| Compound | Symmetry | System | Functional | Calculated energy gap [eV] |
|---|---|---|---|---|
| CoNiInSb | P21 | (100) surface, 4.9 Å film | WC | 0.0 |
| CoAl₃ intermetallic | P-3m1 | (10-10) slab, 14.6 Å slab | PBEsol+DMFT | 0.0 |
| YNiIn intermetallic | P-62m | (10-10) slab, 12.7 Å slab | r²SCAN | 0.0 |
| Li₂CaGe (lithium calcium germanide) | Fm-3m | (110) slab, 11.6 Å slab | SCAN+rVV10 | 0.0 |
| Rh₈In intermetallic | I4/mmm | - | HSE | 0.0 |
| nickel metavanadate (NiV₂O₆) | C2/c | - | DFT-LDA | 0.7 |
| HfZr3O8 | Pm | - | GGA-PBEsol | 2.9 |
| GaAlSb₂ (gallium aluminum antimonide) | Pmn2₁ | (100) slab, 4.3 Å slab | r²SCAN | 1.7 |
| HfAuAg intermetallic | - | (110)-oriented film, ≈8 Å thick, Ag → Cd substitution at the outermost Ag sites | GGA-PBEsol | 0.0 |
| Mg3PdZn | C2/m | - | HSEsol | 0.0 |
| HfZr₂TiS₈ (hafnium zirconium titanium sulfide) | P2 | - | mBEEF | 1.1 |
| (100)-oriented Sr₅N₂Se₂ surface | C2/m | 11.5 Å slab | r2SCAN+D4 | 1.2 |